Zn interface diffusion at the Rh(111) ∥ α-quartz SiO$_2$(0001) CSL interface (O-terminated), commensurate 13:4 interface supercell, rotated 13.9°, SiO$_2$ strained -1.5%/-1.5% by DFT (r2SCAN) (remark: this method missed its lab check; an idealized interface) -> migration barrier of the pair of substitutional Zn and a vacancy on Rh sites (along [-101]) 2.17 eV, migration barrier of the pair of substitutional Zn and a vacancy on Rh sites (along [1-21]) 2.17 eV, migration barrier of the Zn interstitial or interstitialcy (along [-101]) 1.24 eV, migration barrier of the Zn interstitial or interstitialcy (along [1-21]) 1.24 eV